Computed values

With PBE+D3(BJ), we obtain for AlB3N4 (Imm2) (at 1 GPa) an average electron effective mass of 0.60 mₑ.
With r²SCAN, we obtain for rutile NiF2 (P42/mnm) (+1.6% biaxial strain in the (001) plane) an average electron effective mass of 2.18 mₑ.
With GGA-PBEsol, we obtain for Y2PF3 (Cmmm) an average electron effective mass of 0.91 mₑ.
Calculations on PbCdS2 (P3m1) (at 1 GPa) with GGA-PBEsol yield an average electron effective mass of 0.38 mₑ.
Calculations on KScSn2O6 (Amm2) (lattice fixed to that of KScTi2O6) with GGA-PBEsol yield an average electron effective mass of 0.30 mₑ.
Calculations on Sn3SiO8 (Pmmm) (+2% biaxial strain parallel to (010), zero out-of-plane strain) with r2SCAN+rVV10 yield an average electron effective mass of 0.19 mₑ.
Calculations on Sr2HfTiO6 (I4/m) with GGA-PBE (remark: doubtful) yield an average electron effective mass of 0.77 mₑ.
Calculations on InGa3Al2As6 (P3m1) ((11-20) biaxial strain, ε = +1%) with r²SCAN yield an average electron effective mass of 0.07 mₑ.
With GLLB-SC, we obtain for a freestanding sheet of CuAlTe2 (uniaxial ΔL/L0 = +1.5% along the in-plane direction orthogonal to a shortest lattice vector) an average electron effective mass of 0.20 mₑ.
With LDA, we obtain for B6N5As (R32) an average electron effective mass of 0.73 mₑ.
With GLLB-SC, we obtain for Ga5AlP6 (C222) ((001) biaxial strain, ε = +2.4%) an average electron effective mass of 0.32 mₑ.
Calculations on TaVO5 (Pm) (lattice fixed to that of TaNbO5) with LDA (remark: doubtful) yield an average electron effective mass of 0.62 mₑ.
Calculations on LaYSc2O6 (P-3m1) with GGA-PBEsol yield an average electron effective mass of 0.94 mₑ.
With revPBE, we obtain for baddeleyite-type TiO2 (P21/c) (-1% biaxial strain in the (010) plane) an average electron effective mass of 1.55 mₑ. Measurements on unstrained TiO2 (anatase, I41/amd) find an electron mass of 1 m_e (single crystal).
Calculations on rock-salt MgO with LDA yield an average electron effective mass of 0.33 mₑ.
With LDA, we obtain for SnPtS2Se2 (C2/m) (remark: doubtful: the gap is so narrow that the bands may be inverted) an average electron effective mass of 0.42 mₑ.
Calculations on Sn3GeSi2N8 (Pm) (+2% biaxial strain in the (001) plane, other dimensions held) with GGA-PBE yield an average electron effective mass of 0.20 mₑ.
Calculations on BaSrNb4O12 (P2/m) with RPBE (remark: doubtful) yield an average electron effective mass of 4.59 mₑ.
Calculations on TaNb3N4 (C2) (shear strain of +2.25% between the [100] and [001] directions) with GGA-PBEsol (remark: doubtful: the k-points may have missed a band edge, or a crossing of bands) yield an average electron effective mass of 0.49 mₑ.
Calculations on NaAuBr2 (R-3m) (at 1 GPa) with r²SCAN yield an average electron effective mass of 0.27 mₑ.
With r²SCAN, we obtain for Cd4ZnS3Se2 (R3m) an average electron effective mass of 0.13 mₑ.
With PBE+D3(BJ), we obtain for HfZrS4 (P-3m1) (uniaxial [1-100] strain of -4.5%, laterally clamped) an average electron effective mass of 0.42 mₑ.
Calculations on Cd3ZnTe2Se2 (Pm) with GGA-PBEsol yield an average electron effective mass of 0.06 mₑ.
With mBJ, we obtain for Sb3N5 (Cmcm) an average electron effective mass of 0.13 mₑ.